Crystal, System, Functional, Remark, Lower limit of log10 of the uptake rate on TiN(100) over that on HfO2 (150 °C), Lower limit of log10 of the uptake rate on TiN(100) over that on HfO2 (250 °C), Lower limit of log10 of the uptake rate on TiN(100) over that on HfO2 (350 °C), Upper limit of log10 of the uptake rate on TiN(100) over that on HfO2 (150 °C), Upper limit of log10 of the uptake rate on TiN(100) over that on HfO2 (250 °C), Upper limit of log10 of the uptake rate on TiN(100) over that on HfO2 (350 °C)
bare TiN(100) against amorphous HfO₂ terminated by 6.7 OH per nm², "initial uptake of tetrakis(dimethylamido)hafnium after the inhibitor butanal (100 Pa; a layer with a one-molecule gap in each cell wherever it stays), under 10 Pa of precursor", transition-state theory on rev-vdW-DF2//r2SCAN+rVV10 (no better than guessing on published processes), "this method missed its lab check on sticking probabilities; first steps on ideal surfaces, not a film's selectivity; one patch of a glass that a learned potential made; the limits are for a further step that takes 1 s or no time; this approach missed its lab check on selectivity; uptake on HfO2 is rough; uptake on TiN(100) is rough", -34.7, -30.3, -27.2, -27.1, -24.1, -21.9